[HISS] monoclinic HfO2, C–Sn complex (C_O–Sn_Hf), on O bonded to 3 Hf at 2.08 Å on average, magnetization 0 μB per cell at charge +2 and 1 μB per cell at charge +1, not the lowest-energy form at charge +1 (remark: it has rearranged away from the named sites; one charge is never the lowest (negative U); the host also self-traps holes; such values missed their lab check): photon energy of vertical emission on hole capture at charge +1, if radiative = 4.10 eV, Franck-Condon photoionization energy for hole release from charge +2 = 6.41 eV